DFT results

Compound, Space group, Case, Theory, Remark, Formation energy [eV/atom]
Ru₂GeSi, #123, -, GGA-PBE, doubtful: it includes the strain energy of another functional's geometry, -0.4
BeSc₂P₂S, #187, -, PET-OMat-S (machine-learned potential), -, -0.9
H₄CoO₂BrCl, #8, spins ferromagnetic, AM05, doubtful: it includes the strain energy of another functional's geometry, -0.8
Ga₂TeSe, #123, -, r²SCAN, -, 0.1
PbSi₄C₄Sn, #44, -, GGA-PBE, -, 0.3
Rb₄AgCl₅ (rubidium silver chloride), #71, -, GGA-PBE, -, -1.6
La₂FeO₄ (lanthanum iron oxide), #139, -, LDA, doubtful: it includes the strain energy of another functional's geometry, -3.1
Nb₂N₃ (niobium nitride), #164, -, PET-OMat-S (machine-learned potential), -, -0.8
HfTi₃Si₄ (hafnium titanium silicide), #6, -, GGA-PBEsol, doubtful: it includes the strain energy of another functional's geometry, -0.8
Mg₂Zn₄S₃Se₃, #156, -, GGA-PBEsol, -, -0.9
Li₂NbBiSe₆ (lithium niobium bismuth selenide), #148, -, GGA-PBE, doubtful: it includes the strain energy of another functional's geometry, -0.5
InGaS₃ (indium gallium sulfide), #155, -, r²SCAN, -, -0.7
Sc₂AgGeN₄, #187, -, GGA-PBE, -, -0.7
NbMo₃S₄Se₄, #6, -, vdW-DF-cx, doubtful: it includes the strain energy of another functional's geometry, -1.0
Hf₃Zr₃N₄O₆, #8, -, GGA-PBE, doubtful: it includes the strain energy of another functional's geometry, -2.8
BaSrPt₂As₂ (barium strontium platinum arsenide), #164, -, PET-OMAD-S (machine-learned potential), -, -1.0
intermetallic RuNiAl₂, #31, -, r2SCAN+rVV10, doubtful: it includes the strain energy of another functional's geometry, -0.3
InBN2, R3m, -, rev-vdW-DF2, -, 0.1
B2NP, P-6m2, -, rVV10, -, 0.1
intermetallic LiMg₂Zn, #225, -, MACE-MPA-0 (machine-learned potential), -, -0.1
VWSi4, C2/m, -, r²SCAN, -, -0.4
IrCoCuAl, F-43m, -, LDA, doubtful: it includes the strain energy of another functional's geometry, -0.3
NaSr₂CBr, #99, -, SCAN, doubtful: it includes the strain energy of another functional's geometry, -0.3
Hf2Zr2Ti3N7, R3m, -, LDA, -, -2.2
WNbAlN₃ (tungsten niobium aluminum nitride), #190, -, vdW-DF-cx, doubtful: it includes the strain energy of another functional's geometry, -1.0
TiGe₂O₆, #5, -, r²SCAN, -, -2.2
TaNbC₂ (tantalum niobium carbide), #8, -, TPSS, doubtful: it includes the strain energy of another functional's geometry, -0.7
zinc-blende SiGe, F-43m, -, r²SCAN, -, 0.0
TiW₂NbSi₄ (titanium tungsten niobium silicide), #25, -, GGA-PBE, doubtful: it includes the strain energy of another functional's geometry, -0.2
NaGaSe2, I4/mcm, -, LDA, doubtful: it includes the strain energy of another functional's geometry, -0.9
Al4C2Ge, R3m, -, rev-vdW-DF2, -, 0.1
ScGaN2, R-3m, -, GGA-PBEsol, -, -1.1